Calculated properties

Formula, Space group, System, Theory, IP [eV]
CrVAsO6, No. 102, "(100)-oriented surface, 3 O termination above CrVAs, from the bulk band edges", r2SCAN+U, 7.15
LiNbO2, R3m, "(01-111) surface, ending in O over Nb, from the bulk band edges", DFT-r2SCAN, 3.27
InMoO4, No. 14, "(001)-oriented surface, O termination above O and Mo, from the bulk band edges", r2SCAN+U, 6.47
strontium hafnate (SrHfO3), No. 63, "(010)-oriented surface, Sr2O2 termination above O, from the bulk band edges", DFT-r2SCAN, 4.42
potassium thioarsenate (K3AsS4), No. 62, "(010)-oriented surface, K termination above S, from the bulk band edges", DFT-HSE06, 4.66
CuAu-type In0.5Ga0.5As, -, "(100)-oriented surface, InAs termination above GaAs, from the bulk band edges", r2SCAN+rVV10, 4.92
TlScMo2O8, No. 164, "(10-10)-oriented surface, O (out of MoO2) termination above MoO (out of MoO2) and 2 O, from the bulk band edges", DFT-HSE06, 9.85
ordered CdSnSb0.5P1.5, No. 5, "(20-1)-oriented surface, half a layer of P termination above Sn, from the bulk band edges", r2SCAN+rVV10, 4.86
Sr6Pt(CN2)2N3, No. 18, "(110)-oriented surface, 2 Sr termination above N, C, Sr, N, 2 N, N, Sr, C, N, 2 Sr, Sr, N, Sr, N and N, from the bulk band edges", DFT-r2SCAN, 2.52
Ba2MgB6O12, No. 148, "(10-11)-oriented surface, O termination above O and 2 B, from the bulk band edges", DFT-HSE06, 7.87
Ca2Sb2O2Se3, No. 12, "(001)-oriented surface, half a layer of Se termination above Sb, from the bulk band edges", DFT-r2SCAN, 4.58
YSnF7, No. 14, "(10-1)-oriented surface, YF2 termination above 3 F, from the bulk band edges", DFT-r2SCAN, 9.68